First-principles data

NaAgN₂O₄(100) surface in Fdd2, no. 43, 7.7 Å film | DFT-PBEsol | ionization potential (IP) 5.66 eV
Ti₂Pd₂Sn(0001) surface in R-3m, no. 166, 9.5 Å film | DFT-r2SCAN | density of states within about 0.2 eV of the Fermi energy 0.538 states/eV per atom | DOS spin polarization near EF 31.20 % | max. atomic spin moment ms 0.840 Bohr magnetons
MoNiB₂(110) surface in P2₁/m, no. 11, 11.6 Å film | DFT-r2SCAN | density of states within about 0.2 eV of the Fermi energy 0.412 states/eV per atom
V₈Ru(101) surface in I4/mmm, no. 139, 11.2 Å film | N12 (remark: doubtful: it includes the strain energy of another functional's geometry) | surface formation energy 3.03 J/m^2
Y₃Zr₂N₄ in P-3m1, no. 164 | mTASK | density of states within about 0.4 eV of the Fermi energy 0.328 states/eV per atom
Y₆Al₂N(111) surface in Fm-3m, no. 225, 5.5 Å film | DFT-HSE06 | calculated Eg 0.00 eV
Mn₃Se₄Te₂ in P3m1, no. 156, sulfur on the selenium site (S_Se) (site 3 of 4), 1 in 16 | DFT-r2SCAN | density of states within about 0.4 eV of the Fermi energy 0.342 states/eV per atom | DOS spin polarization near EF 70.80 % | net magnetic moment of the simulation cell (spin only) 36.78 Bohr magnetons | max. atomic spin moment ms 3.541 Bohr magnetons
NaAcFeH₆ in P3m1, no. 156, neutral hydrogen-site vacancy (V_H) (site 1 of 2), 27-atom cell | HLE17 | net magnetic moment of the simulation cell (spin only) 3.002 Bohr magnetons | max. atomic spin moment ms 2.393 Bohr magnetons